DFT results

Formula; Symmetry; Method; Shear modulus [GPa]; Young's modulus (Y) [GPa]
trigonal Hf2KBTe2; P-3m1, no. 164; r2SCAN; 40; 100
rhombohedral Al4NiFe2Mn; R-3m, no. 166; r2SCAN; 81; 199
HfTiC2; R-3m; r2SCAN; 189; 453
orthorhombic Ca3O5C; Pnma, no. 62; r2SCAN; 69; 171
trigonal W2AlTlO8; P-3m1, no. 164; r2SCAN+rVV10; 31; 78
tetragonal InY7N7; P4/mmm, no. 123; r2SCAN; 99; 236
orthorhombic Zn2CuO3; Imm2, no. 44; r2SCAN; 40; 107
Re7CN2; P3m1; r2SCAN; 238; 600
orthorhombic TaTi3O3N; Pmm2, no. 25; r2SCAN; 156; 386
monoclinic Hf4Sr3N7; P21/m, no. 11; r2SCAN; 118; 283
Be2SiC2; P-4m2; r2SCAN+rVV10; 232; 515
hexagonal AlTa2TiB4; P63/mmc, no. 194; r2SCAN; 179; 428
tetragonal InBO2; P41, no. 76; r2SCAN; 14; 36
tetragonal Pd2Co; I4/mmm, no. 139; r2SCAN; 70; 186
monoclinic Al5Lu5SrSiO18; P21, no. 4; r2SCAN; 125; 314
trigonal AgLaCa2AsBr5; P-3m1, no. 164; r2SCAN+rVV10; 11; 29
monoclinic Ta10MgO26; Pc, no. 7; r2SCAN; 98; 255
monoclinic SnIn4Pt6Nb2Hf4Sb; C2, no. 5; r2SCAN; 58; 153
orthorhombic AlZr4N2; Cmcm, no. 63; r2SCAN; 100; 250
orthorhombic Nb3TlO8; Immm, no. 71; r2SCAN; 23; 62
cubic Ru2ScSb; Fm-3m, no. 225; r2SCAN+rVV10; 119; 299
Fe3Rh2Ga; P-3m1; r2SCAN; 91; 238
cubic BeCu; P213, no. 198; r2SCAN; 26; 75
KSr4P2I3; Immm; r2SCAN; 15; 38